Simulation summary

## trigonal Cl6CrCsTl (P312, no. 149)
r²SCAN+U+rVV10 shifted to the HSE06 gap results
ordinary index n_o at 589 nm (E ⊥ c): 2.02
refractive index at 589 nm for light polarized along c: 1.85

## rhombohedral ordered Ba0.5Ca0.5InCl3 (R3, no. 146)
r²SCAN+rVV10 shifted to the HSE06 gap results
ordinary index n_o at 589 nm (E ⊥ c): 1.96
refractive index at 589 nm for light polarized along c: 1.98

## monoclinic BiLa3Mn8O20 (Pm, no. 6)
r²SCAN+U shifted to the HSE06 gap results
index of refraction at 589 nm approximately perpendicular to the bc-plane: 2.33
refractive index at 589 nm at 4° to the c axis: 2.50
refractive index n_b at 589 nm: 2.51

## orthorhombic Ag2F7NiSc (Imm2, no. 44)
r²SCAN+U shifted to the HSE06 gap results
a-axis refractive index at 589 nm: 1.61
refractive index n_b at 589 nm: 1.60
refractive index at 589 nm for light polarized along c: 1.60

## Ca3Al2N4 (C2/c)
r²SCAN shifted to the HSE06 gap results
refractive index at 589 nm at 8° to the c axis: 2.21
refractive index n_b at 589 nm: 2.25
index of refraction at 589 nm approximately perpendicular to the bc-plane: 2.25

## CsCo(SeO4)2 (P-1)
r²SCAN+U shifted to the HSE06 gap results
refractive index at 589 nm at 31° to the c axis: 1.85
principal refractive index at 589 nm (38° from b): 1.87
589 nm refractive index along an indicatrix axis inclined at 21° to a: 1.94

## triclinic GdPSSe3 (P-1, no. 2)
r²SCAN+rVV10 shifted to the HSE06 gap results
refractive index at 589 nm at 40° to the c axis: 2.59
principal refractive index at 589 nm (36° from b): 2.69
589 nm refractive index along an indicatrix axis inclined at 12° to a: 2.80

## MnWO4 (P2/c)
r²SCAN+U shifted to the HSE06 gap results
refractive index n_b at 589 nm: 2.25
refractive index at 589 nm at 23° to the c axis: 2.34
589 nm refractive index along an indicatrix axis inclined at 24° to a: 2.46
measured: refractive index 2.22 (huebnerite, at 589 nm)

## monoclinic HO4STl (P21/m, no. 11)
r²SCAN shifted to the HSE06 gap results
refractive index n_b at 589 nm: 1.74
589 nm refractive index along an indicatrix axis inclined at 44° to a: 1.75
refractive index at 589 nm at 32° to the c axis: 1.79
measured: HO4STl (α): refractive index 1.682 (at 589 nm, least principal value)

## PbP7 (P21/c)
r²SCAN shifted to the HSE06 gap results
589 nm refractive index along an indicatrix axis inclined at 26° to a: 3.98
refractive index at 589 nm at 59° to the c axis: 4.35
refractive index n_b at 589 nm: 4.52

## monoclinic BaBeS4U (P21/m, no. 11)
r²SCAN shifted to the HSE06 gap results
refractive index along c* at a wavelength of 589 nm: 2.60
a-axis refractive index at 589 nm: 2.72
refractive index n_b at 589 nm: 2.91

## monoclinic lithium dysprosium tungstate (LiDyW2O8) (P2/c, no. 13)
r²SCAN shifted to the HSE06 gap results
refractive index n_b at 589 nm: 2.08
index of refraction at 589 nm approximately perpendicular to the bc-plane: 2.11
refractive index at 589 nm at 10° to the c axis: 2.19

## monoclinic Pb5RaS6 (C2/m, no. 12)
r²SCAN+rVV10 shifted to the HSE06 gap results
589 nm refractive index along an indicatrix axis inclined at 50° to a: 3.90
refractive index n_b at 589 nm: 3.96
refractive index at 589 nm at 30° to the c axis: 4.09

## tetragonal C16H40Br6Mg4O5 (I-4, no. 82)
r²SCAN+rVV10 shifted to the HSE06 gap results
ordinary index n_o at 589 nm (E ⊥ c): 1.60
refractive index at 589 nm for light polarized along c: 1.61

## Hf2Ru3Sb2 (R3m)
r²SCAN shifted to the HSE06 gap results
ordinary index n_o at 589 nm (E ⊥ c): 5.19
refractive index at 589 nm for light polarized along c: 4.96

## monoclinic NiO6PoSr2 (C2/m, no. 12)
r²SCAN+U shifted to the HSE06 gap results
589 nm refractive index along an indicatrix axis inclined at 23° to a: 2.51
principal refractive index at 589 nm (51° from b): 2.53
refractive index at 589 nm at 44° to the c axis: 2.59